Within TASK, an O vacancy with added 2 H near the interface of SiO2 on Si(001) (model 3) (1.8 Å into the a-SiO2 from interface 1) (remark: one site in one model; shallow levels aren't counted; its depth differs with its charge) is found to have a stable charge state throughout the Si band gap of 0.00 e.